Calculated properties

r2SCAN predicts that an O atom (neighbours Zn at 1.90 Å (which has 4 O), Zn at 2.06 Å (4 O), In at 2.23 Å (6 O), Zn at 2.26 Å (4 O); H at 2.28 Å; 2.28 Å from the defect) with the most spin in its sphere at interstitial H (charge 0; as H on metal; nearest metals Zn at 1.7 Å, Zn at 1.8 Å, In at 2.8 Å, Zn at 2.9 Å and Zn at 3.3 Å) in amorphous In-Zn oxide (In:Zn = 1:2) (remark: a learned potential made the glass; the structure isn't a minimum in HSE06; this form is never the stable one in HSE06) has a s-like net spin within the atom's PAW radius of 0.007 electrons and a p contribution to the atom's net spin in its projector augmented-wave (PAW) sphere of 0.220 electrons.